Calculated properties

Calculations on Bi5SbTe9 [Cm] with PBE+D3(BJ) yield a formation enthalpy of -0.21 eV per atom.